1. Al-doped HfO$_{2}$/SiO$_{2}$/Si(001), Si atom (bonded to 4 O at 1.59 to 1.61 Å; 1.4 Å into the amorphous SiO2 from the Si/SiO2 interface at the channel's lower face) in a stack: PBEsol ΔSCF on HSE06 geometries (remark: atoms' shifts narrowly missed their lab check; one small model of the interface; the frozen core made Si's shifts 12% too large in test molecules; includes this model's interface dipole) core-level Si 2p binding-energy shift (relative to the mean line inside the Si) 3.17 eV, initial-state part of the Si 2p shift (relative to the mean line inside the Si) 1.27 eV, final-state (screening) part of the Si 2p shift (relative to the mean line inside the Si) 1.90 eV
2. native oxide of molybdenum, modeled as amorphous MoO$_{3}$ with 4.1 OH per nm², reaction Ru(tmm)(CO)3 → Ru(tmm)(CO)2* + CO (Ru(tmm)(CO)3 = tricarbonyl(trimethylenemethane)ruthenium) at a full inhibitor layer of 3-hexyne (bound by hexyne + H* → C6H11*; 2.7 per nm²), A = 1.46 nm², P = 10 Pa: transition-state theory on optB88-vdW//r²SCAN+rVV10 (remark: not checked against measurements; an unconfirmed saddle; one patch of a glass that a learned potential made; with estimated vibrations) Arrhenius activation energy of the reaction from the adsorbed state (250 °C) 1.83 eV, log10 of the rate constant of the reaction from the adsorbed state in s⁻¹ (250 °C) -4.2, log10 of the reverse rate constant in s⁻¹ (250 °C) 10.5, log10 of the reaction probability per collision (250 °C) -16.0
3. CO on Ru(0001), periodic surface cell of 1.02 square nanometres: rev-vdW-DF2 (remark: the surface itself rearranges; at best metastable in rev-vdW-DF2; a forced packing, past saturation) work function (19.6 per nm²) 7.12 eV, mean Bader charge per adsorbate (19.6 per nm²) -0.20 e
4. wurtzite ZnO with Ca on 25% of the cation sites, (0001) film at -3% biaxial strain, one quasi-random Zn36Ca12O48 cell: r2SCAN meta-GGA (remark: the same calculation in r2SCAN+rVV10 missed its lab check) optical permittivity perpendicular to c 3.87, optical permittivity along c 3.98
5. amorphous InGaZnO$_{4}$ with a low mass density of 5.53 g cm⁻³, In atom (bonded to 5 O at 2.06 to 2.22 Å), pristine structure from quench run 4: HSE06 on r²SCAN geometries (remark: such values missed their lab check, which had only other elements; a learned potential made the glass) quadrupole coupling C_Q of ¹¹⁵In -258 MHz
6. Ir(111)-(2×2) with 0.25 ML of O in fcc sites, C atom (bonded to H and 2 C, and to Ir of the surface) of intact adsorbed hexafluoroacetylacetone (enol), adsorbed at a surface density of 0.98 × 10¹⁴ per cm²: r²SCAN+rVV10 (remark: a bond of the surface opens) bond length C-H 1.09 Å, shortest bond length C-C 1.47 Å, longest bond length C-C 1.55 Å, bond length C-Ir (to the surface) 2.15 Å, height above the adsorbate-free surface's top heavy atom 0.9 Å
7. β-Si3N4(0001) with 6.0 NH2 and 6.0 NH per nm², after replacing 6.0 NH2 per nm² by Br, reaction NH2(surface) + 1/2 Br2(g) → Br(surface) + 1/2 N2(g) + H2(g), 1.50 nm² cell: r²SCAN+rVV10 (remark: not checked against measurements) mean reaction energy (from zero up to this coverage) 0.18 eV
8. HfZrO4 in P21, W on Zr's site, an ordered alloy: r2SCAN meta-GGA Bader charge of the W atom (defect charge +2) 3.15 e, Bader charge of the W atom (defect charge +1) 2.83 e, Bader charge of the W atom (defect charge 0) 2.46 e, Bader charge of the W atom (defect charge -2) 1.65 e, Bader charge of the W atom (defect charge -3) 1.28 e, Bader charge of the W atom (defect charge -4) 1.04 e
9. amorphous HfO$_{2}$ with 6.7 OH/nm², reaction O-H* + HfCp2Me2 → O-Hf(C5H5)Me2* + CpH (HfCp2Me2 = bis(cyclopentadienyl)dimethylhafnium) at a full inhibitor layer of trimethoxy(propyl)silane (bound by Si(nPr)(OMe)3 + H* → SiC5H13O2* + CH4O; 2.5 per nm²), A = 1.19 nm², P = 10 Pa: transition-state theory on ωB97M-V//r²SCAN+rVV10 (remark: not checked against measurements; from a constrained structure, not a true saddle; one patch of a glass that a learned potential made; other bonds change too; the final products' energy is unknown; with estimated vibrations) log10 of the net rate per site in s⁻¹, ignoring competing reactions (150 °C) -41.9, log10 of the net rate per site in s⁻¹, ignoring competing reactions (250 °C) -34.4, log10 of the net rate per site in s⁻¹, ignoring competing reactions (350 °C) -29.3
10. gas-phase dissociation GeMeBr3⁺ → GeBr3 + CH3⁺: ωB97M-V//ωB97X-D3(BJ) (remark: not checked against measurements) dissociation energy at 0 K 3.00 eV
11. gaseous diethylamine (HNEt2), N atom (bonded to H and 2 C), isolated molecule: r²SCAN on r²SCAN+rVV10 geometries Bader charge of N (ground state) -1.15 e, Bader charge of N (with the core hole, counting its charge) -1.17 e
12. the gas-phase dissociative ionization e⁻ + Re(OH) → Re⁺ + OH + 2 e⁻: B2GP-PLYP-D3(BJ)//ωB97X-D3(BJ) (remark: not checked against measurements; includes a large, rough spin-orbit shift) thermochemical threshold energy at 0 K 11.39 eV